According to HSE06, O_S in a puckered SnS single layer without substrate (remark: the defect holds the carrier little better than the perfect sheet does; the same atoms are lower as another defect; such values missed their lab check) has a (-2/0) defect level above the top of the valence band of 2.32 eV, a (-2/0) defect level below the bottom of the conduction band of -0.09 eV and an absolute (0/-2) transition level (vacuum level = 0) of -2.89 eV. According to r²SCAN, C(Al) in alpha-Al₂O₃ (R-3c) (in its lowest form at each charge) (remark: not checked against measurements) has a (-1/0) defect level above the top of the valence band of 4.28 eV, a dε(0/-1)/dP, referenced to the VBM of 12 meV/GPa and a ∂(E_CBM − ε(0/-1))/∂P of 38 meV/GPa. According to r²SCAN+rVV10, an extra W atom at an in-layer interstitial site of free-standing ML 2H-WSe₂ at 2% compressive biaxial strain (remark: the same atoms are lower as another defect; such values missed their lab check) has a (+1/+2) defect level above the top of the valence band of -0.24 eV, a (+1/+2) defect level below the bottom of the conduction band of 2.00 eV, an absolute (+2/+1) transition level (vacuum level = 0) of -5.50 eV, a (0/+1) defect level above the top of the valence band of 0.05 eV, a (0/+1) defect level below the bottom of the conduction band of 1.72 eV and an absolute (+1/0) transition level (vacuum level = 0) of -5.21 eV. According to HSE06, the (C(O)–Si(Hf)) defect complex in monoclinic HfO₂ (P2₁/c) (in its lowest form at each charge) (remark: its two charges lie on unlike sites or axes; not checked against measurements) has a (-2/+2) defect level above the top of the valence band of 3.43 eV, a dε(+2/-2)/dP, referenced to the VBM of 11 meV/GPa and a ∂(E_CBM − ε(+2/-2))/∂P of -10 meV/GPa. According to r²SCAN with HSE06 band edges + a polaron self-interaction correction, Sr(Al) in AlN (remark: the host's gap may be too narrow; this method missed its lab check) has a (-1/0) defect level above the top of the valence band of 1.68 eV and a (-1/0) defect level below the bottom of the conduction band of 3.92 eV. According to DD-RSH-CAM + a hydrogenic model with r²SCAN's band mass, Mgᵢ in rutile SnO₂ (P4₂/mnm) (remark: a lower state may be missing; the host's gap may be too wide; this method missed its lab check) has a (+1/+2) defect level above the top of the valence band of 4.04 eV, a (+1/+2) defect level below the bottom of the conduction band of 0.10 eV, a (0/+1) defect level above the top of the valence band of 4.12 eV and a (0/+1) defect level below the bottom of the conduction band of 0.03 eV. At the r²SCAN+rVV10 with HSE06 band edges level, Cᵢ in α-Bi₂Te₃ (remark: a lower state may be missing; spin-orbit coupling matters here, and is left out; a charge may not be stable; this method missed its lab check) shows a (+3/+4) defect level above the top of the valence band of 0.12 eV, a (+3/+4) defect level below the bottom of the conduction band of 0.73 eV, a (+2/+3) defect level above the top of the valence band of 0.15 eV and a (+2/+3) defect level below the bottom of the conduction band of 0.69 eV. According to HSE06, Nᵢ in YAG (Y₃Al₅O₁₂) (Ia-3d) (remark: a lower state may be missing; the host's gap may be too narrow; this method missed its lab check) has a (+2/+3) defect level above the top of the valence band of 1.71 eV, a (+2/+3) defect level below the bottom of the conduction band of 4.58 eV, a (-1/0) defect level above the top of the valence band of 3.38 eV, a (-1/0) defect level below the bottom of the conduction band of 2.91 eV, a (-3/-1) defect level above the top of the valence band of 4.69 eV and a (-3/-1) defect level below the bottom of the conduction band of 1.61 eV. According to r²SCAN with HSE06 band edges, Tiᵢ in cuprite (Cu₂O) (remark: a lower state may be missing; spin-orbit coupling matters here, and is left out; less sure for a partly filled d or f shell; a charge may not be stable; an unsure finite-size correction) has a (+2/+3) defect level above the top of the valence band of 0.28 eV and a (+2/+3) defect level below the bottom of the conduction band of 1.75 eV. At the HSE06 level, N on O's site in amorphous In-Ga-Zn oxide (In:Ga:Zn = 2:1:3) (at an O site originally bonded to Ga at 1.87 Å, Zn at 1.97 Å, Zn at 2.02 Å, Zn at 2.20 Å) (remark: a learned potential made the glass; not checked against measurements, and a related check on crystals missed; one site in one model) shows a (-1/+1) defect level above the top of the valence band of 1.47 eV. According to HSE06, a vacancy of La in rhombohedral LaAlO3 (R-3c) (in its lowest form at each charge) (remark: not checked against measurements) has a (-3/-2) defect level above the top of the valence band of 0.79 eV. At the r²SCAN+rVV10 level, K_ad on free-standing ML InSe (remark: depends on the cell's size; such values missed their lab check) shows a (-1/0) defect level above the top of the valence band of 2.67 eV, a (-1/0) defect level below the bottom of the conduction band of -0.60 eV and an absolute (0/-1) transition level (vacuum level = 0) of -3.60 eV. According to HSE06, Sr on Si's site in 4H-SiC (P63mc) (on the 2a site with 4 C neighbours at a mean 1.88 Å) (remark: the host's gap may be too narrow) has a (+1/+2) defect level above the top of the valence band of 0.33 eV, a (+1/+2) defect level below the bottom of the conduction band of 2.81 eV, a (0/+1) defect level above the top of the valence band of 0.78 eV, a (0/+1) defect level below the bottom of the conduction band of 2.35 eV, a (-1/0) defect level above the top of the valence band of 1.17 eV and a (-1/0) defect level below the bottom of the conduction band of 1.97 eV. At the r²SCAN with HSE06 band edges level, Pd(Si) in alpha-Si₃N₄ (on the 6c site with 4 N neighbours at a mean 1.74 Å) (remark: less sure for a partly filled d or f shell; a charge may not be stable; the carriers may be the host's own; the host's gap may be too narrow) shows a (+1/+2) defect level above the top of the valence band of 0.24 eV and a (+1/+2) defect level below the bottom of the conduction band of 5.89 eV. At the DD-RSH-CAM level, W(Zr) in monoclinic ZrO₂ (remark: spin-orbit coupling matters here, and is left out; less sure for a partly filled d or f shell; a charge may not be stable) shows a (-2/-1) defect level above the top of the valence band of 6.16 eV and a (-2/-1) defect level below the bottom of the conduction band of 0.13 eV. At the rev-vdW-DF2 level, Cl_Se in a puckered SnSe single layer without substrate (remark: depends on the cell's size; the same atoms are lower as another defect; one charge is never the lowest in HSE06 (negative U); such values missed their lab check) shows a (-1/0) defect level above the top of the valence band of 0.88 eV, a (-1/0) defect level below the bottom of the conduction band of 0.13 eV and an absolute (0/-1) transition level (vacuum level = 0) of -3.65 eV.